Calculations on a Si atom (bonded to H and 3 C) of intact adsorbed SiHMe3 on F-terminated m-HfO2(-111) (18.3 F nm⁻²) (coverage 0.76 per nm²) with r2SCAN+rVV10 (remark: the surface is metastable, as it has a lower form; a bond of the surface opens) yield a bonded Si–H distance of 1.54 Å, a d_min(Si–C) of 1.85 Å, a largest bond length d(Si–C) of 1.86 Å and a Δz above the uppermost heavy atom of the adsorbate-free surface of 1.4 Å.